Computed values

According to r²SCAN+rVV10, an unsupported (010) nanosheet comprising 8 cationic layers of orthorhombic Pca21-HfO$_{2}$ (polar axis along c, in-plane lattice parameters relaxed, areas refer to the as-cut cell, clean surfaces) (remark: this method missed its lab check) has a relative change in interlayer spacing from the bulk value for cation layers 1 and 2 (layer 1 at the surface, mean of the two faces) of -3.4 %, a relative change in interlayer spacing from the bulk value for cation layers 2 and 3 (layer 1 at the surface, mean of the two faces) of 0.2 %, a relative change in interlayer spacing from the bulk value for cation layers 3 and 4 (layer 1 at the surface, mean of the two faces) of -0.4 % and a relative change in interlayer spacing from the bulk value for cation layers 4 and 5 (layer 1 at the surface, mean of the two faces) of 0.1 %.

At the r²SCAN+rVV10 level, an unsupported (111) nanosheet comprising 5 cationic layers of orthorhombic Pca21-ZrO$_{2}$ (c as the polar axis, O exchanged for F on the negative surface and F⁻ adsorbed on the positive surface, 3 of each per 1×2 cell of area 92 Å²) (remark: not checked against measurements) shows an expansion (+) or contraction (−) of the 1–2 cation layer spacing relative to bulk (numbering starts at the face the polarization points toward) of -1.0 %, an expansion (+) or contraction (−) of the 2–3 cation layer spacing relative to bulk (numbering starts at the face the polarization points toward) of -1.3 %, an expansion (+) or contraction (−) of the 3–4 cation layer spacing relative to bulk (numbering starts at the face the polarization points toward) of -0.4 % and an expansion (+) or contraction (−) of the 4–5 cation layer spacing relative to bulk (numbering starts at the face the polarization points toward) of -0.4 %.